Calculated properties

CaVNO2 (I4/mcm) (lattice parameters set to CaTaNO2 values) was studied in r2SCAN, where its mean distance to the closest neighbouring atom equals 2.104 Å and its avg. NN distance at the V site (6 neighbors) equals 1.992 Å. Ni3Rh3Al2 (Pmmm) (lattice parameters set to Pt3Rh3Al2 values) was studied in r2SCAN, where its mean distance to the closest neighbouring atom equals 2.677 Å and its avg. NN distance at the Ni site (12 neighbors) equals 2.713 Å. Within r2SCAN, a sheet of InSe (uniaxially strained by -0.8% along a shortest lattice vector) is found to have a mean distance to the closest neighbouring atom of 2.647 Å, a thickness t measured between outermost atomic centres of 5.340 Å, a shortest In–neighbor distance in the first coordination shell of 2.647 Å, a longest center-to-vertex distance in the In coordination polyhedron of 2.797 Å and a resulting in-plane strain in the transverse direction of 0.230 %. MoPd5Te (P4/mmm) (lattice parameters set to CrPd5Te values) was studied in r2SCAN, where its mean distance to the closest neighbouring atom equals 2.727 Å and its avg. NN distance at the Mo site (12 neighbors) equals 2.754 Å. Within PBEsol, LuMn2Sn2 (I4/mmm) ((100) biaxial strain, ε∥ = -4.5%, ε⊥ = 0) (remark: not the ground state) is found to have a mean distance to the closest neighbouring atom of 2.630 Å, a shortest Sn–neighbor distance in the first coordination shell of 2.503 Å and a longest center-to-vertex distance in the Sn coordination polyhedron of 2.639 Å. Within HSE06, half-Heusler TiPtGe (F-43m) (+1.2% shear strain between [001] and [110]) is found to have a mean distance to the closest neighbouring atom of 2.559 Å, a shortest Pt–neighbor distance in the first coordination shell of 2.559 Å and a longest center-to-vertex distance in the Pt coordination polyhedron of 2.577 Å. Within r2SCAN, NbTa5Mo6 (Immm) (on the lattice of NbW5Mo6) is found to have a mean distance to the closest neighbouring atom of 2.741 Å and an avg. NN distance at the Ta site (8 neighbors) of 2.745 Å. ordered SbTeSe0.75S0.25 (P1) (under uniaxial strain of -3% in the [010] direction, other dimensions fixed) was studied in PBEsol, where its mean distance to the closest neighbouring atom equals 2.670 Å, its shortest Se–neighbor distance in the first coordination shell equals 2.607 Å and its longest center-to-vertex distance in the Se coordination polyhedron equals 2.896 Å. V3Si5C8 (P3m1) (lattice parameters set to Ta3Si5C8 values) was studied in PBEsol, where its mean distance to the closest neighbouring atom equals 1.949 Å and its avg. NN distance at the V site (4 neighbors) equals 2.009 Å. Within HSE06, MnS (P63mc) (on the lattice of MgS) is found to have a mean distance to the closest neighbouring atom of 2.448 Å and an avg. NN distance at the Mn site (4 neighbors) of 2.450 Å. Si2H2Cl4 (P21/c) (on the lattice of Ge2H2Cl4) was studied in r²SCAN+rVV10, where its mean distance to the closest neighbouring atom equals 1.763 Å and its avg. 1NN shell distance (Si site) equals 1.474 Å. Al4BAs4Sb (R3m) (on the lattice of Ga4BAs4Sb) was studied in r2SCAN, where its mean distance to the closest neighbouring atom equals 2.396 Å and its avg. NN distance at the Al site (4 neighbors) equals 2.459 Å.